[r2SCAN meta-GGA] GaAlCo₂Ge₂ [Pmc2₁], (1,1) superlattice: average distance from Al to its 10 nearest neighbors = 2.642 angstrom